Calculated properties

Sn4ZnMgO10 (Amm2), Sn-site Ga (site 1 of 2), 1 in every 12 substituted by PBE -> lattice constant a 10.28 Å, lattice constant b 3.988 Å, lattice constant c 10.45 Å, mean distance from the doped site to its 6 nearest neighbours 2.061 Å, change in volume per atom -1.217 %
WSSe (P3m1), Se-site P (site 2 of 4), 1 in every 12 substituted by PBE+D3(BJ) -> lattice constant a 3.213 Å, lattice constant c 24.66 Å, mean distance from the doped site to its 3 nearest neighbours 2.417 Å, change in volume per atom -0.882 %
GaFeO3 (R32), In substituting for Ga, 1 in 8 by PBE (remark: not the ground state) -> lattice constant a 5.142 Å, lattice constant c 13.82 Å, mean distance from the doped site to its 6 nearest neighbours 2.175 Å, change in volume per atom 1.869 %
alpha-NaS (P-62m), Cl substituting for S (site 2 of 2), 5.56% Cl by PBEsol -> lattice constant a 7.496 Å, lattice constant c 5.444 Å, mean distance from the doped site to its nearest neighbour 2.808 Å, change in volume per atom 0.824 %
In2AlGaS6 (R3) by PBE -> lattice constant a 6.408 Å, lattice constant c 17.18 Å
Ta2Nb2AsP3 (C2) by r2SCAN -> lattice constant a 4.754 Å, lattice constant b 11.50 Å, lattice constant c 4.753 Å, β of the conventional cell 90.57 °
MgGePb2N4 (I-4) by PBEsol -> lattice constant a 5.173 Å, lattice constant c 9.093 Å
FeSr2O3F (P4/nmm), O-site N (next to 1 Fe), 16.7% N-doped by PBE -> lattice constant a 3.878 Å, mean distance from the doped site to its nearest neighbour 1.739 Å, change in volume per atom -0.278 %